{"compound": "SI", "space_group": "Aea2", "system": "cell parameters taken from SBr", "method": "LDA", "theoretical Eg (direct) [eV]": 1.317}
{"compound": "FePt2Mn", "space_group": "Pmmm", "system": "-3% uniaxial strain along [010]", "method": "LAK", "electronic density of states near the Fermi level (within about 0.4 eV) [states/eV per atom]": 0.400, "maximum spin magnetic moment on a single atom [μB]": 3.911}
{"compound": "In3Ga4Sb7", "space_group": "R3m", "method": "PET-OMAD-S (machine-learned potential)", "frequency of the lowest Γ-point optical mode (negative values denote imaginary frequencies) [cm-1]": 21.55}
{"compound": "Al₄P₂AsSb", "space_group": "P4̄2m", "method": "GFN1-xTB (tight binding)", "V/N [Å³ per atom]": 22}